Simulation summary

When C16H8S3 (space group P212121) is calculated with r²SCAN+D3(BJ) (remark: doubtful), the mean electron effective mass is 3.95 electron masses. We ran HSE06 hybrid DFT on ordered Si1.5Sn0.5C (space group P3m1) (biaxially strained by +1.5% in the (0001) plane) and found that its volume is 16 Å³ per atom. We ran GW (G₀W₀@r²SCAN) on Ga3Al4P6As (space group R3m) (+3.6% biaxial strain in the (0001) plane) and found that its computed smallest direct gap is 2.095 eV. When Au2Se (space group P-3m1) is calculated with optPBE-vdW, the bulk modulus is 90 GPa. We ran B3PW91 on Bi2Si3O9 (space group P63/m) ((10-10) in-plane biaxial strain of +1.5%, no out-of-plane cell relaxation) and found that its computed smallest direct gap is 5.449 eV. When LiIn2Te3I (space group Cm) is calculated with HSE06 hybrid DFT, the volume is 37 Å³ per atom. We ran r2SCAN meta-GGA on SrCu2O2 (space group I41/amd) (biaxially strained by +1.5% in the (110) plane) and found that its volume is 15 Å³ per atom. We ran SCAN on Nb2Mn3Co (space group R-3m) and found that its density of states within about 0.2 eV of the Fermi level is 0.984 states/eV per atom.